crystal & space group & system & theory & remark & result \\
\hline
SrPdP & P$\bar{6}$m2 & H$_\text{i}^{0}$, 24-atom cell, from the pure elements & LDA & doubtful: it includes the strain energy of another functional's geometry & defect formation enthalpy ΔH$_f$ -0.11 eV \\
SrPdF$_6$ & R$\bar{3}$ & H$_\text{i}^{0}$, 32-atom cell & N12 & - & net magnetic moment of the simulation cell (spin only) 1 Bohr magnetons; highest spin magnetic moment among all atomic sites 0.644 Bohr magnetons \\
Ti3TaAl4 & P4/mmm & Si substituting for Al (next to 4 Al and 8 Ti), 1 in 16 & PET-OMAD-S (machine-learned potential) & - & substitution energy -0.59 eV \\
Ba$_2$SrCl$_6$ & Immm & - & HSE06 & - & volume 31.6 A^3/atom \\
MgCdS$_2$(010) slab & Pna2$_1$ & 4.1 Å film & r2SCAN & - & surface energy γ 0.47 J/m2 \\
Pt$_4$PdZn$_5$(110) slab & P4/mmm & 6.0 Å film & HSE06 & doubtful: it includes the strain energy of another functional's geometry & surface energy γ 1.59 J/m2 \\
BaMg2Ag4 & I4/mmm & Ca substituting for Mg, 1 in 8 & r2SCAN+SOC & - & density of electronic states g(E) within roughly 0.4 eV on either side of the Fermi level 0.377 states/eV per atom \\
TiFe$_4$Zn & F$\bar{4}$3m & Ti$_\text{Fe}^{0}$, 24-atom cell & r2SCAN & doubtful & mean radial displacement of the defect's first coordination shell (positive outward) 0.029 Å; maximum host-atom displacement 0.071 Å \\
AgGaP$_2$S$_6$ & C2 & 2D slab, 1 layer & r2SCAN+D3(BJ) & - & m$_e$* 0.49 mₑ \\
Nb$_5$Al(010) slab & Cmmm & 20.4 Å film & r2SCAN+SOC & doubtful: it includes the strain energy of another functional's geometry & surface energy γ 2.55 J/m2 \\
Fe3CoN4 & P-43m & - & r2SCAN & - & volume 9.3 A^3/atom \\
tetragonal SrHfO3 & I4/mcm & Ti substituting for Sr, 1 in 8 & LDA & doubtful: it includes the strain energy of another functional's geometry & substitution energy 4.69 eV \\